Computed values

Q: What does HSE (33% exact exchange) defect energies in mass action give for SnS containing 10^18.2 Na atoms/cm³, grown at 275 °C and anion richness 1 (0 = anion-poor, 1 = anion-rich)?
A: The decimal logarithm of the hole number density per cubic centimetre is 18.24, the log10 of the solubility limit in cm⁻³ is 18.88 and the dopant supersaturation is -0.145 eV.

Q: What does HSE (33% exact exchange) defect energies in mass action give for 550 °C-annealed GaAs with a GaP content of 50% and zinc doping of 10^19.25 cm⁻³ (growth conditions: 800 °C, anion share 0.45, 10^−1 bar hydrogen)?
A: The decimal logarithm of the hole number density per cubic centimetre is 19.25, the log10 of the solubility limit in cm⁻³ is 19.45 and the dopant supersaturation is -0.0807 eV.

Task: estimate the DFT code (r2SCAN) result for B-doped Si with a doping level of 10^19.15 cm⁻³ and a growth temperature of 1200 °C.
Answer: decimal logarithm of the hole number density per cubic centimetre 19.15, acceptor level above the valence band maximum 0.0274 eV, log10 of the solubility limit in cm⁻³ 20.15 and dopant supersaturation -0.381 eV

Q: What does our DFT code (r2SCAN) give for MoSe2, doped with 10^20.46 cm⁻³ Nb, grown at 1100 °C with anion share 0.85?
A: The decimal logarithm of the hole number density per cubic centimetre is 20.46, the acceptor level above the valence band maximum is 0.0840 eV, the log10 of the solubility limit in cm⁻³ is 20.93 and the dopant supersaturation is -0.305 eV.

Q: What does our DFT code (r2SCAN) give for 500 °C-annealed GaP with an InP content of 50% and magnesium doping of 10^19.24 cm⁻³ (growth conditions: 1000 °C, anion share 0.8, 10^−2 bar hydrogen)?
A: The decimal logarithm of the hole number density per cubic centimetre is 19.24, the acceptor level above the valence band maximum is 0.0362 eV and the dopant supersaturation is -0.0655 eV.

Task: estimate the DFT code (r2SCAN) result for WS$_2$ grown in a hydrogen ambient (10^−4 bar, 600 °C, anion share 1) with Ta at a doping level of 10^16.1 cm⁻³ and given a post-growth anneal at 600 °C (remark: hydrogen from H2 or its compound with the anion, whichever gives it the lower chemical potential).
Answer: decimal logarithm of the hole number density per cubic centimetre 16.04, log10 of the solubility limit in cm⁻³ 20.06 and dopant supersaturation -1.20 eV

Q: What does VASP (PBEsol with hybrid band edges) give for SnSe containing 10^19.7 Na atoms/cm³, grown at 475 °C and anion richness 1 (0 = anion-poor, 1 = anion-rich)?
A: The decimal logarithm of the hole number density per cubic centimetre is 19.70, the compensating charge density (log10 of the value in cm⁻³) is 15.03 and the dopant supersaturation is -0.102 eV.

Task: estimate the HSE06 defect energies in mass action result for the 4H polytype of SiC containing 10^17.4 Ga dopant atoms/cm³ after growth at 1400 °C with anion share 1.
Answer: decimal logarithm of the hole number density per cubic centimetre 15.86 and dopant supersaturation -0.391 eV

Q: What does HSE06 defect energies in mass action give for the 4H polytype of SiC containing 10^17.8 Al dopant atoms/cm³ after 1500 °C growth in a 10^−1 bar hydrogen ambient with anion share 1 followed by annealing at 1200 °C (remark: hydrogen from H2 or its compound with the anion, whichever gives it the lower chemical potential)?
A: The decimal logarithm of the hole number density per cubic centimetre is 16.91 and the dopant supersaturation is -0.997 eV.

Task: estimate the VASP (PBEsol with hybrid band edges) result for GaAs alloyed with 10% GaP, C-doped to 10^20.1 cm⁻³ and grown at 1000 °C with an anion share of 0.6.
Answer: decimal logarithm of the hole number density per cubic centimetre 18.70 and dopant supersaturation 1.58 eV

Task: estimate the HSE (33% exact exchange) defect energies in mass action result for a solid solution of 37 mol% GaAs in GaP, Be-doped at a level of 10^19.15 cm⁻³, after growth at 950 °C with anion share 0.4.
Answer: decimal logarithm of the hole number density per cubic centimetre 19.15

Q: What does our DFT code (r2SCAN) give for GaSe containing 10^17.5 P atoms/cm³, grown at 900 °C and anion richness 1 (0 = anion-poor, 1 = anion-rich)?
A: The decimal logarithm of the hole number density per cubic centimetre is 16.62, the compensating charge density (log10 of the value in cm⁻³) is 14.09 and the dopant supersaturation is -0.246 eV.

Q: What does VASP (PBEsol with hybrid band edges) give for GaP grown in a hydrogen ambient (10^−1 bar, 850 °C, anion share 0.25) with Be at a doping level of 10^17.7 cm⁻³ and given a post-growth anneal at 550 °C?
A: The decimal logarithm of the hole number density per cubic centimetre is 17.64, the acceptor level above the valence band maximum is 0.0392 eV, the compensating charge density (log10 of the value in cm⁻³) is 13.37 and the dopant supersaturation is -0.683 eV.

Q: What does VASP (PBEsol) give for ZnTe containing 10^19.1 Li atoms/cm³, grown at 800 °C and anion richness 0.2 (0 = anion-poor, 1 = anion-rich)?
A: The decimal logarithm of the hole number density per cubic centimetre is 18.98, the acceptor level above the valence band maximum is 0.0447 eV, the compensating charge density (log10 of the value in cm⁻³) is 18.07 and the dopant supersaturation is -0.282 eV.

Task: estimate the DFT code (r2SCAN) result for 575 °C-annealed BP with a BAs content of 40% and germanium doping of 10^16.8 cm⁻³ (growth conditions: 900 °C, anion share 0, 10^−3 bar hydrogen).
Answer: decimal logarithm of the hole number density per cubic centimetre 16.74, log10 of the solubility limit in cm⁻³ 18.11 and dopant supersaturation -0.339 eV

Q: What does VASP (PBEsol) give for GaAs grown in a hydrogen ambient (10^−1 bar, 750 °C, anion share 0.2) with Be at a doping level of 10^16.1 cm⁻³ and given a post-growth anneal at 400 °C?
A: The decimal logarithm of the hole number density per cubic centimetre is 16.57, the acceptor level above the valence band maximum is 0.0202 eV and the dopant supersaturation is -1.25 eV.